Q: What does r²SCAN give for CoNiGe2 (space group Pmc21)?
A: The density of states within about 0.2 eV of the Fermi level is 0.284 states/eV per atom.

Q: What does r²SCAN give for CsKAgSb (space group P21/m) (-2.4% biaxial strain in the (001) plane)?
A: The energy relative to the unstrained cell is 2.320 meV/atom and the mean in-plane stress, positive in tension is -0.403 GPa.

Q: What does GGA-PBEsol give for BiO₈SbSc₂ (space group Cmmm)?
A: The volume is 12.4 Å³ per atom.

Q: What does TM give for AlMnNb (space group P6₃/mmc) (remark: doubtful)?
A: The density of states within about 0.2 eV of the Fermi level is 0.709 states/eV per atom.

Task: estimate the HSE result for AuBaGe₂Zn (space group I4mm).
Answer: volume 22.7 Å³ per atom

Task: estimate the rVV10 result for PMCA copper zinc tin sulfide (biaxially strained by -3.6% in the (001) plane, cell otherwise fixed).
Answer: density of states within about 0.2 eV of the Fermi level 0.066 states/eV per atom, energy relative to the unstrained cell 27.50 meV/atom and mean in-plane stress, positive in tension -6.331 GPa

Task: estimate the evGW@r2SCAN result for MgS2 (space group Pa-3) (-1% biaxial strain in the (001) plane).
Answer: calculated band gap 4.70 eV

Task: estimate the MVS result for Mn₃Pt (space group Pm-3m).
Answer: magnetic moment 2.69 μB per atom

Task: estimate the vdW-DF3-opt2 result for ordered WZr₀.₅Ti₀.₅N₂ (space group P3m1).
Answer: density of states within about 0.2 eV of the Fermi level 0.465 states/eV per atom

Task: estimate the HSE result for CsF₆LiPt (space group P312).
Answer: calculated smallest direct gap 5.150 eV

Q: What does AM05 give for MnPt₂Ti (space group I4/mmm) (remark: doubtful: it includes the strain energy of another functional's geometry)?
A: The formation energy is -0.67 eV per atom.

Task: estimate the r²SCAN result for BeSeTeZn (space group Pmm2) (under uniaxial strain of +1.5% in the [001] direction, other dimensions fixed).
Answer: energy relative to the unstrained cell 1.445 meV/atom and uniaxial stress, positive in tension 1.438 GPa

Q: What does LDA give for NaPSr (space group P-62m)?
A: The electron effective mass is 0.25 electron masses.

Q: What does HSE give for Ta₅V₃ (space group P4/mmm)?
A: The bulk modulus is 200 GPa.

Q: What does r2SCAN-L give for CuS₃Sn (space group R-3) (uniaxial strain ε = -1.5% along [0001])?
A: The density of states within about 0.2 eV of the Fermi level is 0.741 states/eV per atom.

Q: What does r2SCAN+D3(BJ) give for C₆N₄ (TCNE) (space group P2₁/c) (at p = 0.5 GPa) (remark: without LO-TO splitting)?
A: The highest zone-center phonon is 2336 cm⁻¹.